First-principles data

r2SCAN+rVV10 gives the etch step (*Si)2SiCl2 + HCl(g) → (*Si)SiCl3 + *SiH (HCl breaking the Si-Si back bond; once the site has reacted with 1 HCl) on Si(100)-(2×1):Cl with one Cl on each dimer atom (simulation cell with a 1.18 nm² cross-section parallel to the surface) (remark: includes the strain of a crowded layer) a Si-Cl separation at the saddle point (bond formed in the reaction) of 3.23 Å, a Si-H separation at the saddle point (bond formed in the reaction) of 1.74 Å, a chlorine-hydrogen distance in the transition-state geometry, for the bond that breaks of 1.84 Å, a Si–Si distance at the saddle point, bond broken by the reaction of 2.87 Å and a minimum possible magnitude of the TS imaginary frequency of 609 1/cm.